We ran r2SCAN ΔSCF on r2SCAN+rVV10 geometries on a surface Ru atom (bonded to 6 Al and 4 Ru, and to Ta and Cl of the adsorbate; 0.1 Å above the adsorbate-free surface's top heavy atom; one of 2 alike) beside reacted TaCl5 (split into Cl4Ta (on Al and Ru) and Cl (on Al and Ru)) on bare RuAl(110) (coverage 1.00 per nm²) (remark: its lab check passed, but had no case like this; other products may be lower) and found that its EB(Ru 3d5/2) − EB(substrate Ru 3d5/2) is 0.54 eV, its Ru 3d5/2 initial-state shift vs. the substrate line is 0.51 eV and its relaxation contribution to the Ru 3d5/2 chemical shift with respect to the substrate peak is 0.03 eV.